Calculated properties

When the metathesis reaction TiHCl3 + SiH4 → TiH2Cl2 + SiH3Cl in the gas phase is calculated with CCSD(T)//ωB97X-D3(BJ) (remark: not checked against measurements; the saddle lies below the separated products; its basis overbinds saddles with such heavy atoms, so the barrier is probably too low), the activation enthalpy at 298 K (from separated reactants, singlet path) is 95.7 kJ/mol.